Computed values

## Bi2Sn5S8 (P-3m1)
r2SCAN+rVV10 results
density of states at the Fermi level: 0.010 per eV per atom

## YPd3 (P6_3/mmc)
r2SCAN results
density of states at the Fermi level: 0.28 per eV per atom

## Sc3Pd2Al9 (Immm)
r2SCAN results
density of states at the Fermi level: 0.41 per eV per atom

## Ag2Au8Si (Imm2)
r2SCAN results
density of states at the Fermi level: 0.20 per eV per atom